Task: estimate the HSE result for LiPbPaS4 in Imma.
Answer: computed minimum direct band gap 2.17 eV, bandgap calculated with spin–orbit coupling (SOC) 1.95 eV and computed direct band gap with SOC 1.98 eV

Q: What does r2SCAN+rVV10 give for C5H8BF3N2 in P21/m?
A: The computed minimum direct band gap is 4.28 eV.